Computed values

formula & case & method & remark & conduction band edge of PtS2 relative to the vacuum below the polar layer [eV] \\
\hline
monolayer PtS₂ supported by a polar CuBiP₂S₆ monolayer & PtS₂ on the polar layer's Cu-free face, √3×√3 on 1×1 cells twisted by 30°, polar layer strained to fit with its dipole pointing away from the interface & rev-vdW-DF2 & not checked against measurements & -4.333 \\